Computed values

r²SCAN run on Cl6NaRb2Y(210) surface (#225) (remark: perhaps lowered by a distortion) finished: surface energy γ = 0.23 J/m2
r²SCAN run on potassium rhodanide(102) surface (#57) finished: surface energy γ = 0.17 J/m2
r2SCAN+rVV10 run on Sb3Se6Sm(10-1) surface (#11) finished: surface energy γ = 0.35 J/m2
r²SCAN run on CdCu2Se2SiTe2(100) surface (#5) (remark: may be polar) finished: surface energy γ = 0.63 J/m2